Calculations on In₃GaP₃As (Pm, #6) (pressure: 4 GPa) with hybrid DFT (HSE06) (remark: without LO-TO splitting) yield a highest-frequency Γ mode without LO–TO splitting of 376 1/cm. Calculations on InGa₃P₃Sb (P3m1, #156) with optPBE-vdW (remark: without LO-TO splitting) yield a highest-frequency Γ mode without LO–TO splitting of 344 1/cm. Calculations on MoGeO2 (C2/m) (-3% biaxial strain in the (010) plane, other dimensions held) with DFT (r2SCAN) (remark: doubtful; without LO-TO splitting) yield a highest-frequency Γ mode without LO–TO splitting of 631 1/cm. With r2SCAN+D3(BJ), we obtain for lithium scandium bromide (LiScBr₄) (P2/m, #10) (remark: without LO-TO splitting) a highest-frequency Γ mode without LO–TO splitting of 326 1/cm.